DFT results

According to r²SCAN+U, alpha-SnO has a net spin moment of 0.00 μB/atom.
At the r2SCAN level, tetragonal SnCd5Li6Sb4 (space group I-4, no. 82) shows a net spin moment of 0.00 μB/atom.